CuGaSe2 (P3m1) by HSE06 → computed band gap 0.0 eV [experimental value: CuGaSe2 (chalcopyrite, I-42d): band gap = 1.68 eV (300 K)]
Zn2OS (I-42d) by HSE06 → computed band gap 2.6 eV [experimental value: ZnO0.5S0.5 (alloy): band gap = 2.6 eV (films by pulsed laser deposition and ALD)]
Ti4LiCu (Cmmm), on the lattice of Zr4LiCu by HSE06 → computed band gap 0.0 eV
ordered ScTe0.5Se0.5 (P-6m2), +4.5% uniaxial strain along [0001] by SG4 → computed band gap 0.0 eV
Mo3SSe3Te2 (P3m1) by LDA → computed band gap 0.0 eV
YCuNiGe2 (I-4m2) by HSE06 → computed band gap 0.0 eV
Cd2PbSiPAs3 (P1) by LDA → computed band gap 0.0 eV
CdSnPAs (I2_12_12_1), +2% biaxial strain in the (100) plane, other dimensions held by PBEsol → computed band gap 0.0 eV
AgCuGa2Te2S2 (C2) by HSE06 → computed band gap 1.1 eV
Ga2SiSe (I-42d), +0.5% biaxial strain in the (100) plane by HSE06 → computed band gap 1.7 eV
BaSr2S3 (Immm) by PBEsol → computed band gap 2.2 eV
CrAl (Pm-3m) by LDA+SOC (remark: not the ground state) → computed band gap 0.0 eV